Calculated properties

Formula, Symmetry, Case, Theory, Result
orthorhombic SiGe, Pmmn, "Bi at the Si position, 1 in 16", r²SCAN, cell length a 3.967 Å; lattice constant b 6.503 Å; c 6.811 Å; mean dopant–neighbour distance over the 4 closest atoms 2.684 Å; change in average atomic volume 2.791 %
orthorhombic Ca2SnO4 (dicalcium stannate), Pbam, "Sc at the Ca position, 1 in 8", r²SCAN, cell length a 5.701 Å; lattice constant b 9.668 Å; c 3.281 Å; mean dopant–neighbour distance over the 7 closest atoms 2.290 Å; change in average atomic volume -0.776 %
hexagonal LuIr3B2, P6/mmm, -, r²SCAN, cell length a 5.431 Å; c 3.091 Å
tetragonal La2InSi2, P4/mbm, "Bi at the Si position, 1 in 12", r²SCAN, cell length a 7.639 Å; c 4.487 Å; mean separation between the doped site and its nearest neighbour (NN) 2.678 Å; change in average atomic volume 2.527 %